Computed values

We ran DD-r2SCAN on a Cu_Ti center in tetragonal SrTiO₃ (net spin 2 μB at charge -1 and 1 μB at charge -2) (remark: depends on the cell's size; may include a distortion of the host itself; such values missed their lab check) and found that its emission width at 0 K (electron capture at charge -1) is 0.53 eV and its emission width at 0 K (hole capture at charge -2) is 0.51 eV.
We ran PBEsol at r2SCAN's lattice on C on As's site next to Sn on In's site in CuAu-I ordered InGaAs2 (space group P-4m2) (In and Ga in alternate (001) planes (the real alloy is mostly random), charge 0, Cs symmetry, local vibrational mode: the 2nd highest of 3) and found that its harmonic wavenumber (64-site cell, one k-point) is 522 cm-1.
We ran LAK on r2SCAN geometries on an O atom (bonded to 2 In and 1 Ga; 3.12 Å from the defect) at an O vacancy holding one H (charge +1; as H on metal; the missing O was bonded to 2 In, 1 Ga and 1 Zn; nearest metals Ga at 1.9 Å, Zn at 2.1 Å, In at 2.3 Å, In at 2.7 Å and In at 3.2 Å) in amorphous indium gallium zinc oxide with an atomic ratio of In:Ga:Zn = 3:2:1 (remark: such values missed their lab check; a learned potential made the glass) and found that its quadrupole coupling C_Q of ¹⁷O is 4.21 MHz.
When the reaction Ir(acac)(CO)₂* → Ir(CO)₂* + acac* on Ir(211) precovered with 7.7 CO per nm² (1.82 nm² cell, acac: acetylacetonate) is calculated with optB88-vdW//rev-vdW-DF2 (remark: the same calculation in rev-vdW-DF2 missed its lab check on clean surfaces' barriers; an adsorbed state may be short-lived; it may split as it lands), the activation barrier from the adsorbed reactant is 0.19 eV.
We ran HSE06 ΔSCF on r2SCAN+rVV10 geometries on a C atom (bonded to 3 F and C) of intact adsorbed CF3COOH on clean (-111)-oriented monoclinic HfO₂ surface (coverage 0.76 per nm²) (remark: not checked against measurements; at best metastable, as a reacted form is lower; a bond of the surface opens) and found that its core-level C 1s binding-energy shift (relative to C bonded to 3 F and C in gaseous CF3COOH) is -2.10 eV.
We ran rev-vdW-DF2 on the band of the C-C stretch of CH3 bonded to C (mixed with the antisymmetric Si-N stretch of NH bonded to two Si; the higher in wavenumber of 2 such; one mode per cell) at the reacting site after the step Ru(dmbd)(CO)3 → Ru(dmbd)(CO)2* + CO (dmbd = 2,3-dimethylbutadiene) on β-Si₃N₄(0001) surface terminated with 6.0 NH₂ and 6.0 NH per nm² (1.5 nm² cell) (remark: not checked against measurements; the product may have lower forms) and found that its infrared intensity (per cell, field normal to the surface) is 1.7 km/mol.
We ran r2SCAN+rVV10 on the reaction La-O + HF → La-F + H-O of one molecule with one La-O bond in non-crystalline La₂Hf₂O₇ (at one 2.28 Å bond picked for a low product, with the attacked La bonded to 7 O, and the leaving O to 3 La at angles of 91° and 147° to the bond, in the product) (remark: a learned potential made the glass; other bonds change too; the molecule falls apart with no barrier) and found that its distance from the attacked La to the leaving O is 2.82 Å, its distance from the attacked La to the molecule's F is 2.39 Å, its distance from the molecule's F to the transferred H is 2.39 Å and its distance from the leaving O to the transferred H is 0.98 Å.
We ran PBEsol ΔSCF on r2SCAN+rVV10 geometries on a C atom (bonded to 3 H and N; one of 6 alike) of intact adsorbed In(NMe2)3 on amorphous InGaZnO4 with 6.9 OH per nm² (coverage 0.86 per nm²) (remark: its lab check passed, but had no case like this; one small patch, and a learned potential made the glass; the surface is metastable, as it has a lower form) and found that its core-level C 1s binding energy (from the vacuum level of the adsorbate-free surface, calibrated to one measured line) is 290.51 eV.